{"compound": "Na2SeS4", "space_group": "Pnma, No. 62", "method": "hybrid DFT (HSE06)", "calculated smallest direct gap [eV]": 2.38}
{"compound": "MgWC2", "space_group": "R-3m, No. 166", "method": "DFT (r2SCAN)", "V/N [Å³ per atom]": 11}